Simulation summary

- NiCuAl (space group Imma), at 6 GPa: HSEsol calculated energy gap 0.00 eV
- NbWCoCu (space group Pmm2, No. 25), lattice parameters set to NbWIrCu values: HSEsol calculated energy gap 0.00 eV
- Co4Pd3Ni3 (space group P3m1, No. 156), +1% strain applied along the [11-20] axis: HSE06 calculated energy gap 0.00 eV
- Lu3C2 (space group P-3m1, No. 164), lattice parameters set to Sc3C2 values: r²SCAN+SOC calculated energy gap 0.00 eV
- Mg2VSb3 (space group Cmc21, No. 36), lattice parameters set to Mg2PSb3 values: HSE06 calculated energy gap 0.00 eV
- Ca2ZnSb2 (space group C2/m): HSE06 calculated energy gap 0.22 eV
- SrH2F4 (space group Fddd, No. 70), lattice parameters set to CaH2F4 values: DD-RSH-CAM calculated energy gap 14.65 eV
- Pt6GaSn (space group Fm-3m, No. 225), P = 9 GPa: OFR2 calculated energy gap 0.00 eV